hafnium sulfate in No. 62
functional: DFT-r2SCAN
formation enthalpy: -2.06 eV per atom

Nb₆Ba₇O₂₁ in No. 166
functional: DFT-r2SCAN
formation enthalpy: -3.18 eV per atom

Pt₄ScCa₃ in No. 123
functional: DFT-r2SCAN
formation enthalpy: -1.03 eV per atom

Co(NO₃)₂·2H₂O in No. 14
functional: r2SCAN+U+rVV10
formation enthalpy: -0.81 eV per atom
experimental value: Co(NO3)2(H2O)2 (phase not stated): formation enthalpy -1021.7 kJ/mol (298 K)